First-principles data

Task: estimate the r2SCAN+U shifted to the HSE06 gap result for HfTaVO6 (P42nm).
Answer: refractive index at 589 nm (E ⊥ c) 2.15 and real part of the refractive index for E ∥ c at 589 nm 2.24

Q: What does r2SCAN shifted to the HSE06 gap give for Ba₂ZrTiN₄ (P4mm, No. 99)?
A: The refractive index at 589 nm (E ⊥ c) is 2.76 and the real part of the refractive index for E ∥ c at 589 nm is 2.84.

Task: estimate the r2SCAN shifted to the HSE06 gap result for potassium Kurrol's salt (KPO3) (P21/c).
Answer: nb(589 nm) 1.50, refractive index n at 39° from [100] (λ = 589 nm) 1.51 and index of refraction at 589 nm for light polarized 50° from the c-axis 1.53
In the lab, KPO3 (phase not stated) shows a refractive index of 1.465 (at 589 nm, in the basal plane).

Q: What does r2SCAN shifted to the HSE06 gap give for Ag₂ZnF₆ (P2₁/c, No. 14)?
A: The index of refraction at 589 nm for light polarized 53° from the c-axis is 1.67, the nb(589 nm) is 2.00 and the refractive index n at 25° from [100] (λ = 589 nm) is 2.31.